DFT results

At the r²SCAN level, ordered Hf0.5Zr0.5N (P4/mmm) shows a compression modulus of 273 GPa.